| crystal | space group | system | functional | remark | result |
|---|---|---|---|---|---|
| rutile SnO2 | P42/mnm | Ni on Sn's site, charge +1, spin 1/2, about C2v symmetry, nucleus: Sn with 6 O at 2.02 to 2.30 Å, 2.3 Å from the atom with the most spin, mean of 2 alike | PBEsol on HSE06 geometries | - | net spin on the atom (in its Voronoi cell) -0.004 electrons |
| 4H-silicon carbide | - | antisite C on the Si sublattice adjacent to antisite C on the Si sublattice (CSi–CSi), 4H polytype, charge +1, spin 1/2, on the quasi-cubic site of Si and the quasi-cubic site of Si, about C1 symmetry, nucleus: Si with 4 C at 1.87 to 1.90 Å, 1.9 Å from the atom with the most spin | r²SCAN on HSE06 geometries | - | net spin on the atom (in its Voronoi cell) 0.004 electrons |
| monoclinic hafnium dioxide | - | Ca at the Hf position adjacent to Ti at the Hf position (CaHf–TiHf), charge -1, spin 1/2, about C1 symmetry, nucleus: Ti with 6 O at 1.84 to 2.16 Å, part of the defect, 2.78 Å from the atom with the most spin | HSE06 | this charge is never the stable one | net spin on the atom (in its Voronoi cell) -0.024 electrons; net s spin on the atom (in its PAW sphere) -0.001 electrons; net p spin on the atom (in its PAW sphere) -0.002 electrons; net d spin on the atom (in its PAW sphere) -0.023 electrons |
| hexagonal lanthanum(III) oxide | P-3m1 | Ge at the La position adjacent to N at the O position (GeLa–NO), charge +3, spin 1/2, on the O site with 4 La at a mean 2.39 Å, about C1 symmetry, nucleus: La with 6 O at 2.29 to 2.76 Å and 1 N at 2.71 Å, 2.71 Å from the atom with the most spin | PBEsol on HSE06 geometries | - | net spin on the atom (in its Voronoi cell) 0.006 electrons |
| α-aluminium oxide | - | Ge at the Al position adjacent to La at the Al position (GeAl–LaAl), charge +2, spin 1/2, about C1 symmetry, nucleus: La with 11 O at 2.13 to 3.04 Å, part of the defect, 4.13 Å from the atom with the most spin | PBEsol on HSE06 geometries | - | net spin on the atom (in its Voronoi cell) 0.039 electrons |
| diamond cubic silicon | Fd-3m | Ti interstitial defect (Ti_i), charge 0, spin 1, about C3v symmetry, nucleus: Si with 4 Si at 2.34 to 2.35 Å, 4.52 Å from the atom with the most spin, mean of 6 alike | r²SCAN on HSE06 geometries | the ground state is unsure | net spin on the atom (in its Voronoi cell) 0.004 electrons |
| monoclinic ZrO2 | P21/c | F on O's site next to interstitial F, charge -1, spin 1/2, on the O site with 3 Zr at a mean 2.09 Å, about C1 symmetry, nucleus: F with 3 Zr at 2.19 to 2.34 Å, 1 F at 2.27 Å and 1 O at 2.39 Å, part of the defect, 2.31 Å from the atom with the most spin | r²SCAN on HSE06 geometries | - | net spin on the atom (in its Voronoi cell) 0.014 electrons |
| HfZrO4 | Pc | W on Hf's site next to a vacancy of Zr, polar orthorhombic phase, Hf and Zr in alternate (001) planes, charge -1, spin 1/2, about C1 symmetry, nucleus: W with 7 O at 1.82 to 2.38 Å, part of the defect, 4.86 Å from the atom with the most spin | PBEsol on HSE06 geometries | this charge is never the stable one | net spin on the atom (in its Voronoi cell) 0.000 electrons |